Simulation summary

Fe_Al at the 180° (10-10) domain wall in wurtzite AlN (zigzag IDB* wall, defect charge q = 0, A_wall = 93 Å² per defect) was studied in r2SCAN+rVV10, where its distance from Fe to its nearest bonded neighbor at the lowest-energy domain-wall site equals 1.94 Å, its Bader charge of Fe at its most stable site at the domain wall equals 1.52 e, its magnetic moment of Fe (at its best place at the wall) equals 3.87 μB, its shortest Fe bond length in the preferred domain equals 1.95 Å, its AIM charge of Fe (Bader partitioning) in the domain of lowest energy equals 1.53 e and its magnetic moment of Fe (in its preferred domain) equals 3.88 μB.
A C atom (in C14H17Ru; bonded to 3 C and Ru; one of 2 alike) of the adsorbed product of the step Ru(EtCp)2 → C14H17Ru* + H* (Ru(EtCp)2 dissociates at a C-H bond of an ethyl's CH3) on Ru(0001) slab with an ordered (2×2) overlayer of O adatoms in threefold hcp positions (¼ monolayer) (coverage 0.99 × 10¹⁴ cm⁻²) was studied in r2SCAN+rVV10 (remark: the product may have lower forms), where its min. C-C bond distance equals 1.43 Å, its d_max(C–C) equals 1.50 Å, its C-Ru bond distance equals 2.22 Å and its Δz above the uppermost heavy atom of the adsorbate-free surface equals 3.7 Å.
Within RPBE-D3//r2SCAN+rVV10, HfCl4 adsorbed on bare GaN(10-10) (coverage 1.01 per nm², intact) (remark: not checked against measurements) is found to have an electronic adsorption energy ΔE_ads, exothermic negative of -3.29 eV.
Within optB88-vdW//r2SCAN+rVV10, the reaction O-H* + SiH3(NiPr2) → O-SiH2(NiPr2)* + H2 (SiH3(NiPr2) = (diisopropylamino)silane) on methyl-terminated amorphous SiO2 with residual OH (2.8 Si-CH3 and 1.4 OH per nm²), a model of SiOCH (simulation cell cross-section 1.45 nm²) (remark: r2SCAN+rVV10 missed its lab check on barriers; one patch of a glass that a learned potential made; the slab may have a lower form) is found to have a transition-state energy relative to the adsorbed state of 1.65 eV and an apparent activation energy relative to the separated reactants of 0.70 eV.
An isolated [100] wire in vacuum, 0.45 nm in diameter, of PtSi (space group Pnma) (Pt3Si3 per period, 6 atoms in total) was studied in RPBE on rescaled r2SCAN geometries (remark: not checked against measurements; partly reconstructed from the ideal cut), where its E − E_bulk per atom at 0 K equals 1.122 eV/atom and its (E − E_bulk)/A at 0 K (A the nominal surface area) equals 1.32 J/m2.
The reaction Si2H5* + H* → SiH2* + SiH4(g) (elimination from an adsorbed fragment; the group's SiH3 leaves with the other site's H) at two neighbouring rebonded atoms at a step's foot (Si-Si2H5 and Si-H) on otherwise H-terminated Si(001)-(2×1) with rebonded SB steps (periodic surface cell, 4.73 nm²) was studied in RPBE//r2SCAN+rVV10 (remark: not checked against measurements), where its reaction energy to the separated products equals 0.83 eV, its pre-desorption reaction energy (to adsorbed products) equals 0.97 eV and its E_des (product) equals -0.14 eV.
A Ga atom (neighbours O at 1.86, 1.92, 1.93 and 2.20 Å; H at 1.59 Å; nearest metal Zn at 2.94 Å; 1.59 Å from the defect) at interstitial H (charge -1; as H on metal; nearest metals Ga at 1.6 Å, Zn at 2.3 Å, Zn at 2.5 Å, In at 3.1 Å and Ga at 3.1 Å) in amorphous InGaZnO4 quenched at 270 K/ps was studied in DFT (r2SCAN) (remark: such values missed their lab check; a learned potential made the glass; usually not the lowest form at this charge), where its ⁷¹Ga quadrupole coupling constant (C_Q) equals -25.6 MHz and its EFG asymmetry parameter η equals 0.55.
Within ωB97M-V//ωB97X-D3(BJ), the GeH2(NiPr2) + H⁺ + 2e⁻ channel in the electron ionization of gas-phase GeH3(NiPr2) (remark: not checked against measurements) is found to have a thermochemical threshold Eth(0 K) of 16.76 eV.
electron-impact dissociative attachment of C2HCl3 gas forming CCl2CH and Cl⁻ (parent molecule: trichloroethylene) was studied in B2GP-PLYP-D3(BJ)//ωB97X-D3(BJ) (remark: not checked against measurements), where its thermochemical threshold Eth(0 K) equals 0.48 eV.
Al on Ni's site in amorphous Ni50Zr50 (mean over sites) was studied in DFT (r2SCAN) (remark: not checked against measurements; a learned potential made the glass; some hops differ from the host atom's; only 2 sites gave a value; sites were chosen for an easy hop of the host's atom), where its E_bind to an adjacent Ni vacancy (> 0 for attraction) equals 0.26 eV.
Within ωB97M-V//r2SCAN+rVV10, the reaction O-H* + InMe3 → O-InMe2* + CH4 (first ligand exchange) on hydroxylated anatase TiO2(001) with 4.7 terminal OH/nm² (periodic surface cell, 1.28 nm²) (remark: not checked against measurements; other bonds change too) is found to have a ΔE_rxn from the separated reactants to the separated products of -1.91 eV, a reaction energy to the adsorbed product state, referenced to the separated reactants, before desorption of -1.95 eV and an E_des (product) of 0.04 eV.
The etch step (*N)2SiF2 + CH3F(g) → (*N)SiF3 + *N(CH3) (CH3F breaking the Si-N back bond; once the site has reacted with 1 HF) on amorphous Si3N4 surface bearing 4.3 fluorine atoms and 4.3 NH groups per square nanometer (at the silicon atom that originally has 1.58 and 1.58 Å Si-F bonds and 1.72 and 1.74 Å Si-N bonds, losing the 1.72 Å bond, 1.16 nm² per cell) was studied in HSE06-D3(BJ)//r2SCAN+rVV10 (remark: not checked against measurements; one patch of a glass that a learned potential made; one site of one small amorphous model; the surface is metastable, as it has a lower form), where its energy change on adsorption of the intact reactant (negative if bound) equals -0.36 eV and its energy of reaction from isolated reactants to product at the most favorable site sampled equals -1.25 eV.
the gas-phase reaction Al(CH3CH(CH3)O)(CH3)2 + Si(OH)(NH2)3 → Al(OSi(NH2)3)(CH3)2 + CH3CH(CH3)OH (second reactant: a molecular model of a silanol on nitride; surface modeled: silicon nitride) was studied in ωB97X-D3(BJ) (remark: the new group bends back onto the metal, which a surface may not allow), where its Al–O internuclear separation for the new bond in the first-listed product equals 1.80 Å, its Mayer bond order of the new Al-O bond in the first product equals 0.84 and its Al Hirshfeld charge (first product) equals 0.50 e.
Within ωB97X-D3(BJ), the product complex of the gas-phase reaction Al(CH3CH(CH3)O)(CH3)2 + SiF(OSiH3)3 → Al(CH3)2F + Si(OSiH3)3(OCH(CH3)2) (singlet; second reactant: a molecular model of a fluoride; surface modeled: silica) is found to have a Si-O internuclear distance for the bond formed in going from reactants to products of 1.69 Å and a MBO(Si–O) for the bond formed during the reaction of 0.93.
Ta migration by the interstitial mechanism in diamond-cubic Ge (space group Fd-3m) (path: the lowest for long-range travel, charge +2) was studied in DFT (r2SCAN) (remark: this method missed its lab check), where its energy barrier to migration with the cell volume changed hydrostatically by -1.5% equals 1.413 eV, its energy barrier to migration with the cell volume changed hydrostatically by +1.5% equals 1.216 eV, its Em at -2% biaxial (001) in-plane strain, most favourable orientation equals 1.468 eV, its Em at +2% biaxial (001) in-plane strain, most favourable orientation equals 1.128 eV, its migration energy at -1% strain under uniaxial stress along [110], most favorable orientation equals 1.344 eV and its migration energy at +1% strain under uniaxial stress along [110], most favorable orientation equals 1.258 eV.
Within r2SCAN-D4//ωB97X-D3(BJ), electron-impact dissociative attachment of TiH2F gas forming TiHF and H⁻ (remark: not checked against measurements) is found to have a thermochemical threshold Eth(0 K) of 1.97 eV.
Within DFT-PBEsol, hexagonal wurtzite Al0.67Sc0.33N with 2.08% anion-site P doping (single-domain, fully relaxed Al32Sc16PN47 supercell, one special quasi-random structure) (remark: not checked against measurements) is found to have an elastic stiffness constant C11 of 290 GPa, an elastic stiffness constant C12 of 148 GPa, an elastic stiffness constant C13 of 127 GPa, an elastic stiffness constant C33 of 191 GPa and an elastic stiffness constant C44 of 94 GPa.
the Ir(111) surface carrying 5.2 adsorbed hydrogen atoms per nm², with no termination before adsorption (0.76 nm^2 surface supercell) was studied in RPBE//r2SCAN+rVV10 (remark: r2SCAN+rVV10 missed its lab check on level shifts), where its surface work function equals 5.32 eV and its work-function difference, modified minus unmodified surface equals -0.04 eV.
the aqueous Ge(OH)3-H + HF reaction (Ge-H cleavage) (with 3 extra explicit water molecules and 1 M etchant, via an associative route) was studied in ωB97M-V/SMD//B3LYP-D4 (remark: this method missed its lab check; ωB97M-V's barriers for Ge and SiGe are far above those from measured etch rates), where its ΔG‡ at 25 °C (maximum rise in G from the reactants or any prior minimum) equals 121.3 kJ mol⁻¹, its log10 k (Eyring, per bond, k in s⁻¹, 25 °C, 1 M etchant) equals -8.5 and its log10 of the dilute-limit bimolecular TST rate constant per bond in M⁻¹ s⁻¹ at 25 °C equals -8.5.
Within DFT (r2SCAN), a Ga atom (neighbours O at 1.85, 1.86 and 1.88 Å; H at 1.70 Å; nearest metal Ga at 3.14 Å; 1.7 Å from the defect) at an O vacancy holding one H (charge +1; as H on metal; the missing O was bonded to 2 Ga and 1 Zn; nearest metals Ga at 1.8 Å, Ga at 2.1 Å, Ga at 3.2 Å, Zn at 3.4 Å and Zn at 3.4 Å) in amorphous indium gallium zinc oxide with an atomic ratio of In:Ga:Zn = 1:1:2 (remark: such values missed their lab check; a learned potential made the glass; includes a lasting rearrangement of the glass) is found to have a ⁷¹Ga quadrupole coupling constant (C_Q) of 16.2 MHz and an EFG asymmetry parameter η of 0.65.
Within RPBE, interstitial C in AuAl (space group P21/m) (cell with β = 92°) (remark: not checked against measurements; may depend on the cell's size) is found to have a relative formation energy of C (most stable site = 0) under extreme Au-rich conditions, at which a native defect forms at no energy cost of 0.02 eV, a relative formation energy of C (most stable site = 0) under extreme Al-rich conditions, at which a native defect forms at no energy cost of 0.88 eV and a defect formation energy relative to the lowest-energy C site, with chemical potentials halfway between their extremes of 0.45 eV.
Within PBEsol (partly with r2SCAN force constants) + T-matrix and Boltzmann transport, interstitial Si (Si_i) in zinc blende InAs (space group F-43m) (q = +2, defect density 1×10²⁰ cm⁻³, RTA at 300 K, without phonon-carrier scattering) (remark: the same calculation in r2SCAN missed its lab check on dopants that give free carriers; the defect's scattering is probably a little low; the host's gap nearly or wholly closes in this functional) is found to have a frequency below which phonons carry 50% of the heat of 0.85 THz and a phonon mean free path (MFP) at which cumulative κ reaches 50% of the total of 430 nm.
Within ωB97M-V//ωB97X-D3(BJ), gaseous TaF5(NCMe) (name: (acetonitrile)pentafluorotantalum) is found to have a F(2p) character of the hole left by vertical ionisation of 85 %, a N(2p) character of the hole left by vertical ionisation of 7 %, a C(2p) character of the hole left by vertical ionisation of 5 % and a root-mean-square (RMS) radius of the orbital from which the electron is removed in vertical ionization of 2.1 Å.
gaseous BMeCl (name: chloro(methyl)boron) was studied in r2SCAN-D4//ωB97X-D3(BJ), where its AIE equals 6.79 eV.
Within DFT (r2SCAN), N on O's site next to interstitial H in cubic Sc2O3 (space group Ia-3) (charge 0, C1 symmetry, atom: the defect's H, with 1 N and 3 Sc as neighbours) is found to have an Einstein frequency along the stiffest axis (all other atoms fixed) of 3209 1/cm, an Einstein-oscillator wavenumber ν̃_E for one atom vibrating along its second-stiffest axis in an otherwise rigid lattice of 916 1/cm and a lowest principal Einstein frequency of the atom with the rest of the lattice held fixed of 663 1/cm.
Interstitial Ru (Ru_i) in 2H-MoS2 (space group P63/mmc) (Δμi = 0 for all elements, relative to the elemental phases) was studied in hybrid DFT (HSE06) (remark: a lower state may be missing; a hybrid suits this metal reservoir poorly; not checked against measurements), where its formation energy with the Fermi level at midgap equals 2.63 eV, its preferred defect charge q with the electron chemical potential at mid-gap equals 0.00 e, its E_form at the VBM (q = +2) equals 1.59 eV, its E_form at the VBM (q = 0) equals 2.63 eV, its E_form at the VBM (q = -1) equals 3.50 eV and its E_form at the VBM (q = -2) equals 4.78 eV.
an O vacancy with 2 N in place of 2 O beside it near the interface of amorphous HfO2 on amorphous In2O3 (2.4 angstroms inside the In2O3 (amorphous) from interface 1) was studied in DFT (r2SCAN) (remark: one site in one model; a metastable level in HSE06; the glass itself may hold the carrier; a nearby site is lower; a lower state of another sort isn't counted; the same calculation in HSE06 missed its lab check), where its +2/+1 trap level above the valence band edge of amorphous In2O3 equals 0.45 eV.
the gas-phase dissociative electron attachment e⁻ + Sn(NMe2)3 → Sn(NMe2)2 + NMe2⁻ was studied in PBE0-D3(BJ)//ωB97X-D3(BJ) (remark: not checked against measurements), where its thermochemical threshold Eth(0 K) equals 0.41 eV.
The reaction HfCl4 → HfCl3* + Cl* at a full inhibitor layer of iodoethane (bound by EtI → C2H5* + I*; 1.7 per nm²), less one molecule per cell, on amorphous HfO2 with 6.7 OH per 100 Å² of surface (simulation cell cross-section 1.19 nm²) was studied in rev-vdW-DF2//r2SCAN+rVV10 (remark: not checked against measurements; one patch of a glass that a learned potential made), where its apparent activation energy relative to the separated reactants equals -0.94 eV, its transition-state energy relative to the adsorbed state equals 1.12 eV, its transition-state energy difference between the inhibited and uninhibited surfaces (inhibited − uninhibited, each at its best site) equals 0.82 eV and its final-state energy with products adsorbed, relative to reactants at infinite separation equals -1.04 eV.
a free-standing Hf0.5Zr0.5O2 slab (parent phase: polar orthorhombic Pca21, orientation: (111), cation layers: 5) (polar axis: c, ordering: alternate Hf/Zr planes, surface substitution: O → 2 F, count on each face: 1 per 45 Å² cell) was studied in r2SCAN+rVV10 (remark: not checked against measurements; the k-mesh can miss a band edge), where its depth of the bulk conduction band minimum below the vacuum level of the positive polar face equals 2.88 eV and its χ (bulk CBM, P⁻ surface) equals 4.37 eV.
Within HSE06 on r2SCAN+rVV10 geometries, lanthanum- and gadolinium-doped Pca2_1 ZrO2 with the two dopants on 3.12% and 3.12% of the cation sites respectively and 1.56% of the O sites vacant for charge compensation (fully relaxed at zero stress, one Zr30LaGdO63 special quasirandom structure, uniform switching path that exchanges the polar and spacer layers) (remark: not checked against measurements) is found to have an energy barrier for polarization reversal of 35.2 meV per formula unit.
Within scalar-relativistic Hartree-Fock, a single gas-phase pair of neutral Si and La atoms (lowest electronic state found, relative to the separated-atom limit) (remark: not checked against measurements) is found to have a V(r = 1.2 Å) of 75.27 eV, a V(r = 1.3 Å) of 51.37 eV, a V(r = 1.4 Å) of 34.47 eV, a V(r = 1.5 Å) of 22.87 eV, a V(r = 1.6 Å) of 15.07 eV and a V(r = 1.8 Å) of 6.260 eV.